{"compound": "an O vacancy with 2 N in place of 2 O beside it near the interface of amorphous SiO2 on amorphous InGaZnO4", "system": "0.3 Å into the amorphous SiO2 from interface 1", "method": "HSE06 hybrid DFT", "remark": "one site in one model; shallow levels aren't counted; involves a charge at which two N have bonded as N2 or its anion; the defect moves or rebonds away from this site; includes a wider rearrangement of the stack", "stable charge with the Fermi level at the VBM of amorphous InGaZnO4 [e]": 6, "stable charge with the Fermi level at the CBM of amorphous InGaZnO4 [e]": 0.00}